Q: What does PBEsol at r²SCAN's lattice give for the vacancy–silicon complex (V_O–Si_Ga) in InGaZnO4 (P2/m) (Ga and Zn ordered in rows, charge +1, C1 but nearly Cs symmetry, local vibrational mode: the 2nd highest of 4, mainly a stretch of O-Si) (remark: its lab check passed, but had no case like this)?
A: The harmonic vibrational frequency is 849 cm⁻¹.

Q: What does rev-vdW-DF2 give for the band of the torsion of OH bonded to Si (mixed with the bend of OH bonded to Hf and Si; one mode per cell) at the reacting site before the step O-H* + (O)2HfCl2* → (O)3HfCl* + HCl (earlier: HfCl4 binds at O-H and loses Cl as HCl, then the grafted group loses Cl as HCl to another O-H) on amorphous SiO2 with 4.1 OH per nm² (1.5 nm² cell) (remark: such values missed their lab check in r2SCAN+rVV10; one small patch, and a learned potential made the glass)?
A: The harmonic frequency is 477 cm⁻¹.

Task: estimate the PBEsol at r²SCAN's lattice result for carbon at an interstitial site in wurtzite AlN (charge +4, C3v symmetry, local vibrational mode: the 2nd highest of 2, mostly of atoms other than the defect's C).
Answer: harmonic vibrational frequency 948 cm⁻¹

Task: estimate the rev-vdW-DF2 result for the band of the skeletal bend at B bonded to two Cl and Si (mixed with the skeletal bend at Si bonded to B and three Si; motion of the slab's own bonds; one mode per cell) at the reacting site after the step Si-H* + BCl3 → Si-BCl2* + HCl on H-saturated Si(100)-2×1 (two H per dimer, one on each Si) (1.2 nm² surface cell) (remark: the product may have lower forms; less sure, as it couples to atoms that were held).
Answer: harmonic frequency 410 cm⁻¹

Task: estimate the ωB97X-D3(BJ) result for gaseous ZnI2⁺ (doublet, cation of: zinc diiodide).
Answer: ω_harm (mode 1 of 4, numbered by increasing wavenumber) 46 cm⁻¹, ω_harm (mode 2 of 4, numbered by increasing wavenumber) 50 cm⁻¹, ω_harm (mode 3 of 4, numbered by increasing wavenumber) 134 cm⁻¹ and ω_harm (mode 4 of 4, numbered by increasing wavenumber) 342 cm⁻¹

Task: estimate the GGA-PBEsol result for hydrogen at an interstitial site in 2H-MoS2 (P63/mmc) (2H polytype, at the measured lattice, charge 0, Cs symmetry, local vibrational mode: the 3rd highest of 3, a bend or wag of H across its bond to S).
Answer: harmonic vibrational frequency 435 cm⁻¹

Q: What does r²SCAN+rVV10 give for the band of the antisymmetric C-H stretch of CH3 bonded to N (the 3rd highest in wavenumber of 3 such; 4 modes per cell) at the reacting site after the step O-H* + Hf(NEtMe)4 → O-Hf(NEtMe)3* + HNEtMe on OH/H-terminated Ge(100)-(2×1) (one of each per dimer, all OH on the same side of the dimer row) (1.3 nm² surface cell) (remark: the product may have lower forms)?
A: The intensity-weighted mean harmonic frequency is 2989 cm⁻¹, the anharmonic frequency (Morse estimate) is 2858 cm⁻¹ and the harmonic frequency with H replaced by D is 2214 cm⁻¹.

Q: What does rev-vdW-DF2 give for the band of the in-plane vibration of H bonded to three Ru (the lower in wavenumber of 2 such; one mode per cell) at the reacting site after the step NH3 → NH2* + H* (NH3 dissociates at a bond to H) on clean (0001) surface of ruthenium (1.0 nm² surface cell) (remark: such values missed their lab check in r2SCAN+rVV10; the product may have lower forms)?
A: The harmonic frequency is 769 cm⁻¹.

Q: What does ωB97X-D3(BJ) give for gaseous LuH2⁻ (singlet, anion of: lutetium dihydride)?
A: The ω_harm (mode 1 of 3, numbered by increasing wavenumber) is 349 cm⁻¹, the ω_harm (mode 2 of 3, numbered by increasing wavenumber) is 1253 cm⁻¹ and the ω_harm (mode 3 of 3, numbered by increasing wavenumber) is 1322 cm⁻¹.

Task: estimate the r²SCAN result for the hydrogen–titanium complex (H_i–Ti_Si) in β-Si3N4 (P63/m) (charge +1, C1 symmetry, local vibrational mode: the 3rd highest of 4, a bend or wag of H across its bond to N).
Answer: harmonic vibrational frequency 1224 cm⁻¹ and harmonic LVM frequency for ¹⁵N instead of ¹⁴N at one nitrogen located 1.07 Å from the defect hydrogen 1221 cm⁻¹

Q: What does GGA-PBEsol give for the band of the O-H stretch of hydrogen-bonded OH bonded to two Hf (3 modes per cell) on hydroxylated monoclinic HfO2(-111), with 2.3 terminal OH and 2.3 bridging OH per nm² (1.3 nm² cell) (remark: such values missed their lab check in r2SCAN+rVV10)?
A: The intensity-weighted mean harmonic frequency is 2682 cm⁻¹.

Q: What does r²SCAN give for C on O's site next to Mg on Zr's site in monoclinic ZrO2 (P21/c) (charge +2, at a 3-fold site of O, C1 symmetry, local vibrational mode: the 2nd highest of 3, mainly a stretch of O-C) (remark: its lab check passed, but had no case like this)?
A: The harmonic vibrational frequency is 1107 cm⁻¹, the harmonic wavenumber ν̃ with the defect's carbon-12 atom replaced by carbon-13 is 1081 cm⁻¹ and the ω_harm (¹⁶O→¹⁸O, one O at 1.34 Å from defect C) is 1086 cm⁻¹.